| Formula | Symmetry | System | Theory | Result |
|---|---|---|---|---|
| Mg7Ag2 | P-3m1 | - | r²SCAN, harmonic | lowest optical phonon frequency ω_opt(Γ) in r2SCAN (< 0 if imaginary) 47 cm⁻¹; r2SCAN wavenumber of the highest optical mode at Γ excluding the non-analytical term 285 cm⁻¹; r2SCAN minimum phonon frequency ω_min over cell-doubling modes (< 0 if imaginary) 21 cm⁻¹; softest unstable phonon frequency calculated with the r2SCAN functional (negative, or 0 if there is none) 0 cm⁻¹; highest r2SCAN phonon frequency 303 cm⁻¹; average phonon frequency ⟨ω⟩ calculated with r2SCAN 168 cm⁻¹ |
| BaSe2S | P21 | temperature: 600, bands: hse06, carriers: electrons, doping: 19 | phonons at Γ and the response to a field (r²SCAN+rVV10) | AMSET input static dielectric constant ε0 12.6; ħω_po 19 meV |
| Zr6PdBi2 | P-62m | - | DFT-r2SCAN | average volume per atom 22.8 Å³/atom |
| ZrMo7(001) | P4/mmm | - | DFT-r2SCAN | E_surf 3.04 J/m² |
| Y2Hf2O5S2 | I4/mmm | - | r²SCAN with independent particles and HSE06's gap | Vd 24.5; difference in optical absorption threshold between polarizations 0.81 eV; ion-clamped dielectric constant within the independent-particle approximation (IPA) 4.74; theoretical maximum solar cell efficiency for a film 500 nm thick 0.3 %; absorption coefficient at 589 nm 0.00 per μm |
| RbLiTe | P4/nmm | - | r²SCAN's bands fitted to HSE06's (with spin-orbit coupling) | input bandgap (HSE06+SOC) 3.13 eV |
| KAgCd | Imm2 | - | linear response in r²SCAN | total EPC strength 0.30 |
| anhydrous beryllium sulfate | I-4 | - | r²SCAN+rVV10 | net magnetization 0.00 μB/atom |
| Sr4Cu2O7 | P21/c | temperature: 600, bands: hse06, doping: 19 | r²SCAN's bands fitted to HSE06's (with spin-orbit coupling) | Eg used (HSE06+SOC, < 0 for band overlap) 2.21 eV |
| orthorhombic iron disilicide | - | - | GLLB-SC | computed Eg,dir − Eg (GLLB-SC) 0.06 eV |
| Y3Se3S | I4132 | compare: mixture | RPBE | bandgap computed using the RPBE functional 0.00 eV |
| barium hexaselenodiphosphate(IV) | P21/c | - | r²SCAN+rVV10 | shear modulus of elasticity 13 GPa; Young's modulus of elasticity 34 GPa |